Computed values

With PBEsol, we obtain for a Sc atom occupying a Lu lattice site (ScLu) (site 2 of 2) in lutetium tantalum niobium oxide Lu2TaNbO8 [#3] (1 of 4 replaced) a calculated largest eigenvalue gap in the neighborhood of the Fermi level of 3.689 eV and a calculated HOMO-LUMO gap of 3.689 eV.